Calculated properties

Calculations on diamond-cubic germanium with evGW0 yield a theoretical band gap of 0.84 eV.
Calculations on Li7TaO6 [R3, #146] with DFT-HSE06 yield a theoretical band gap of 6.18 eV.
Calculations on Ca15Cu16CrO32 [C2/m] with r2SCAN+U yield a theoretical band gap of 0.00 eV.
Calculations on NiAgBi2 [P-3m1, #164] with r2SCAN+rVV10 yield a theoretical band gap of 0.00 eV.
Calculations on Th3Co2Si3 [Cmcm] with DFT-r2SCAN yield a theoretical band gap of 0.00 eV.
With DD-r2SCANH with spin-orbit coupling, we obtain for Ag2HfTe3 [C2/m, #12] a theoretical band gap of 0.99 eV.
Calculations on Li4Ca2MgSi2N6 [C2/m, #12] with DFT-HSE06 yield a theoretical band gap of 4.60 eV.
Calculations on TlZnScS3 [Cmcm, #63] with HSE06 with spin-orbit coupling yield a theoretical band gap of 2.44 eV.
Calculations on LiGeSbTe3 [P3m1, #156] with r2SCANh yield a theoretical band gap of 1.23 eV.
Calculations on Mo2Zn9Ga3 [P-3m1, #164] with DFT-r2SCAN yield a theoretical band gap of 0.00 eV.
With DFT-HSE06, we obtain for Zn2TeSe [R3m, #160] a theoretical band gap of 1.55 eV. Experiment gives ZnSe0.5Te0.5 (alloy, F-43m) a band gap of 2.3 eV.
Calculations on Hg2Sn3Se8 [C2/m, #12] with r2SCAN+rVV10 yield a theoretical band gap of 0.50 eV.